DFT results

- Mg<sub>2</sub>ZrN<sub>2</sub> [P-3m1]: PET-OMAD-S (machine-learned potential) Hill-averaged shear modulus G<sub>H</sub> 40.91 GPa, isotropic Young's modulus in the Voigt–Reuss–Hill (VRH) scheme 108.4 GPa, stiffness matrix element C11 269.4 GPa, stiffness matrix element C12 59.42 GPa, stiffness matrix element C13 32.48 GPa, stiffness matrix element C33 170.2 GPa